Calculated properties

1. intermetallic WMn$_2$Be (Fm-3m, cubic): PBEsol formation energy from the elements 0.01 eV atom⁻¹
2. bismuth gold telluride BiAuTe (P3m1, trigonal): r2SCAN+D4 formation energy from the elements -0.11 eV atom⁻¹
3. RePTe (Pmn2$_1$, orthorhombic): r2SCANh formation energy from the elements -0.17 eV atom⁻¹
4. intermetallic ErNiIn (P-62m, hexagonal): r2SCAN formation energy from the elements -0.57 eV atom⁻¹
5. strontium yttrium oxide Sr$_5$Y$_2$O$_8$ (Cmcm, orthorhombic): r2SCAN+rVV10 formation energy from the elements -3.29 eV atom⁻¹
6. TiTa$_2$Co$_2$CuInSn$_2$ (Imm2, orthorhombic): r2SCAN formation energy from the elements -0.17 eV atom⁻¹
7. Ge6Si6AsS26 (P1): r2SCANh formation energy from the elements -0.52 eV atom⁻¹
8. cesium rhodium oxide CsRh$_3$O$_6$ (Cm, monoclinic): r2SCAN formation energy from the elements -1.09 eV atom⁻¹
9. nickel vanadium sulfide NiV$_4$S$_8$ (C2/m, monoclinic): r2SCAN formation energy from the elements -1.03 eV atom⁻¹
10. Tb$_{19}$As$_7$Se$_{18}$ (Cm, monoclinic): r2SCAN+rVV10 formation energy from the elements -2.06 eV atom⁻¹
11. intermetallic Pd$_2$Cu (P-3m1, trigonal): revTPSS formation energy from the elements -0.05 eV atom⁻¹
12. PdSbO$_4$ (Cmmm, orthorhombic): r2SCAN formation energy from the elements -1.02 eV atom⁻¹
13. LiB$_4$N$_4$ (C2/m, monoclinic): r2SCAN+rVV10 formation energy from the elements -1.23 eV atom⁻¹
14. sodium lead nickel telluride NaPbNi$_2$Te$_2$ (P6$_3$/mmc, hexagonal): r2SCAN formation energy from the elements -0.37 eV atom⁻¹
15. molybdenum gallium silicide Mo$_3$GaSi$_5$ (C2, monoclinic): r2SCAN formation energy from the elements -0.40 eV atom⁻¹
16. MnFeSb (P4/nmm): r2SCAN formation energy from the elements -0.04 eV atom⁻¹